Computed values

SrPt$_2$ZnIn (space group I$\bar{4}$m2) by r2SCAN => formation energy from the elements -0.8 eV atom⁻¹
YbF$_2$ (space group P4$_2$/mnm) by r2SCAN => ħω_p (intraband, unscreened) 1.66 eV, first (lowest) plasmon energy 1.10 eV, width of the transparency window above the plasmon 1.16 eV, solar absorptance of an opaque sample 83 %, visible transmittance T$_{vis}$ at a film thickness of 10 nm 88 %, hyperbolic bandwidth 0.00 eV
Cs$_2$Pb$_3$HgBr$_8$ (space group R3m) by r2SCAN+rVV10 => hull distance 131 meV atom⁻¹, E$_{coh}$ 2.85 eV atom⁻¹, density 4.72 g/cc, formation energy E$_f$ calculated with spin–orbit coupling (SOC) -1.103 eV atom⁻¹
Zr$_2$Pd$_2$SnGe (space group Pm) by r2SCAN => V/N 20 Å³/atom
ZrTaV$_2$Ge$_2$ (space group P4mm) by r2SCAN => (ρλ)_max (worst transport axis) 27.8 ×10⁻¹⁶ Ω m²
Ba$_2$Ga$_2$Sn (space group C2/m) by r2SCAN => DOS(E$_F$) (with SOC) 0.41 per eV per atom
Na6HCl5 (space group C2/m) by r2SCAN => EFG tensor eigenvalue V$_{zz}$ for H 0.005 ×10²¹ V/m², asymmetry parameter of the electric field gradient at H 0.37, H quadrupolar coupling magnitude 0.0004 MHz, highest nuclear quadrupole resonance frequency of hydrogen 0.0003 MHz
La2Ni3ZnP4 (space group P-4m2) by r2SCAN => ħω_p (intraband, unscreened) 2.92 eV, lowest principal unscreened plasma frequency 2.58 eV, first (lowest) plasmon energy 16.46 eV, solar absorptance of an opaque sample 50 %, visible transmittance T$_{vis}$ at a film thickness of 10 nm 28 %, hyperbolic bandwidth 0.00 eV
LaIrGe$_2$ (space group Immm) by r2SCAN => DOS(E$_F$) (with SOC) 0.44 per eV per atom
BaC2O4 (space group P-1) by r2SCAN => m$_h$* at 21° from [10$\bar{1}$] 1.5 m_0, hole mass 18° off the (010) normal 5.7 m_0, m$_h$* at 19° from [1$\bar{1}$1] 14 m_0
Hf$_2$FeRh (space group P4/mmm) by r2SCAN => abs(m$_{spin}$) on Fe (SOC) 1.62 Bohr magnetons
Ag$_3$Zn (space group I4/mmm) by r2SCAN => volume-normalized absorption cross section of a small nanosphere in water (400–700 nm) 29 μm²/μm³, volume-normalized absorption cross section of a small nanosphere in water (700–1350 nm) 0.49 μm²/μm³
La$_5$MgAg$_4$ (space group P4/mmm) by r2SCAN => Drude plasma frequency 4.01 eV, Fermi velocity v$_F$ (rms) 4.62 ×10⁵ m/s, resistivity–mean free path product (ρλ) 16.0 ×10⁻¹⁶ Ω m², smallest principal plasma frequency 3.51 eV, largest principal plasma frequency 4.24 eV, ρλ product along the best axis 14.3 ×10⁻¹⁶ Ω m²
NiPdAuSn (space group F$\bar{4}$3m) by r2SCAN => 5s-projected electron count per Sn site in the occupied bands 1.4, E$_F$-referenced center of mass of the occupied Sn 5s partial DOS -8.34 eV, 5p-projected electron count per Sn site in the occupied bands 2.9, E$_F$-referenced center of mass of the occupied Sn 5p partial DOS -4.17 eV
CuScOSe (space group P4/nmm) by r2SCAN => mean atoms-in-molecules (AIM) charge on Cu 0.35 e, mean atoms-in-molecules (AIM) charge on Sc 2.02 e, mean atoms-in-molecules (AIM) charge on O -1.34 e, mean atoms-in-molecules (AIM) charge on Se -1.03 e
InGaS2 (space group I4/mcm) by r2SCAN => mean atoms-in-molecules (AIM) charge on In 0.64 e, mean atoms-in-molecules (AIM) charge on Ga 1.31 e, mean atoms-in-molecules (AIM) charge on S -0.97 e